one H2 molecule on free-standing monolayer 1H-MoSe2 with O in place of one Se of the upper face, upper-face physisorption minimum
functional: r2SCAN+rVV10
height of its centre of mass above the sheet's mid-plane: 3.86 Å
in-plane distance from the molecule's centre of mass to the defect centre: 0.10 Å
acute angle between the molecule's axis and the sheet's normal: 8 °
net molecular charge (Bader): 0.00 e
nearest H–O distance (H in the molecule, O in the sheet): 2.40 Å
H–H bond length of the molecule: 0.746 Å

one HF molecule on free-standing monolayer h-BN with a triangular 16-atom hole (ten B and six N) whose 12 rim atoms are replaced by O, at the top of the barrier to passing through, sides of the relaxed defect inequivalent, one called upper
functional: r2SCAN+rVV10
height of its centre of mass above the sheet's mid-plane: 0.01 Å
in-plane distance from the molecule's centre of mass to the defect centre: 1.59 Å
acute angle between the line from the molecule's F to its H and the sheet's normal: 90 degrees
net molecular charge (Bader): -0.04 e
nearest H–O distance (H in the molecule, O in the sheet): 1.72 Å
intramolecular F–H distance: 0.944 Å